Calculated properties

Formula & Space group & Case & experimental value & Functional & Remark & Electron effective mass [m_e] \\
\hline
O3 W1 & P-42_1m & - & O3 W1 (P21/c): electron mass = 0.9 m_e (298 K, approximate value) & GGA-PBEsol & doubtful & 0.33 \\
TlI-type SnS & - & biaxial ε_∥ = -1%, (010) plane & unstrained SnS (Pnma): electron mass = 0.45 m_e (density-of-states, approximate) & HSE & - & 0.24 \\
Ba1 S4 Ti1 & C2/c & - & - & r²SCAN & doubtful & 2.58 \\
C4H8N2O4 & C2/m & +2.4% shear strain between [100] and [010] & - & DFT-LDA & doubtful & 1.81 \\
C5H8F4N2O & C2/c & biaxial ε_∥ = -0.75%, (001) plane & - & rVV10 & doubtful & 3.35 \\
Ba1 Mg3 O6 Sr2 & C2 & - & - & vdW-DF2 & - & 0.40 \\
Pb4SSe2Te & C2/m & +1.5% biaxial strain in the (001) plane & - & rev-vdW-DF2 & doubtful & 0.13 \\
CsSe3 & P-1 & - & - & r²SCAN & - & 1.06 \\
Cd1 S1 & R3m & uniaxial [1-100] strain of +3% & unstrained Cd1 S1 (phase not stated): electron mass = 0.2 m_e (isotropic) & r²SCAN & - & 0.15 \\
C2 Cl6 Zn1 & P2_1/c & under 2 GPa & - & rVV10 & - & 1.17 \\
Hg1 Li2 S2 Se2 Si1 & Fmm2 & - & - & HSE & - & 0.22 \\
Al1 P1 Rb1 & C2/m & uniaxial [010] strain of +1.6% & - & GLLB-SC & - & 0.53 \\
Al2 As5 B1 Ga1 In1 & Cm & - & - & r²SCAN & - & 0.33 \\
Hg2 Pb1 S2 Se1 & C2 & same cell size and shape as CdHg2S2Se & - & AK13 & - & 0.44 \\
Br4 C1 & I-42m & under 3 GPa & - & HISS+SOC & - & 0.87 \\
Au1 Na1 O4 Sr2 & P4/mmm & - & - & r²SCAN & - & 0.67 \\
Hg3Zn5S7Se & P3m1 & - & - & GGA-PBEsol & doubtful: the gap is so narrow that the bands may be inverted & 0.07 \\
Cl5 S1 Ta1 Tl2 & I4mm & - & - & r²SCAN & - & 1.44 \\
Zn2MoO4 & C2/c & +2.4% uniaxial strain along [010] & - & GGA-PBEsol & doubtful & 0.46 \\
C2H2BClF3N & P-1 & under 1.5 GPa & - & rev-vdW-DF2 & doubtful & 6.42 \\
O8 Sr2 Zr3 & C2/m & - & - & HSE & - & 1.22 \\
ZrO2 & P42/nmc & +1.5% shear strain between [100] and [001] & - & r²SCAN & - & 0.83 \\
ordered AgCNSe0.5S0.5 & Pm & - & - & HLE16 & - & 0.92 \\
Cs1 F6 Ta1 & R-3m & - & - & GGA-PBEsol & doubtful & 6.79 \\
Ba1 Cu1 P1 S4 & I-4 & - & - & PBEsol+D3(BJ) & - & 1.30 \\
Al5 As5 Ga1 Sb1 & Pmm2 & [100], [010] shear strain component = +4.5% & - & r²SCAN & doubtful & 0.34 \\
Mn1 O3 Te1 & P2_1/c & - & - & r²SCAN & not the ground state; doubtful & 1.13 \\
C6H18Cl4P2Si & P21/c & at 1 GPa & - & r²SCAN+rVV10 & doubtful & 2.40 \\
Cs2Cu2ZrTe4 & C222 & - & - & WC & - & 0.60 \\
C2H4N2O2 & P2_1/c & under 6 GPa & - & r²SCAN+D3(BJ) & - & 1.01 \\
Al2 F10 Ge1 Pb1 & C2 & - & - & PBEsol+D3(BJ) & - & 1.61 \\
C7H4F2Se & P2_1/m & - & - & r²SCAN+D3(BJ) & doubtful & 1.62 \\